Computed values

TiZrSnS2Se4 [Cm]
functional: BEEF-vdW
remark: doubtful: the cell and its end members may not have kept one structure
mixing energy relative to TiSn2S2Se4 and TiZr2S2Se4 in the C2/m structure: 6.766 meV/atom